Crystal; Symmetry; Method; Largest absolute integrated magnetization in any Ag atomic sphere [μB]
K3AgZn2F9 (potassium silver zinc fluoride); No. 164; HSE06; 0.66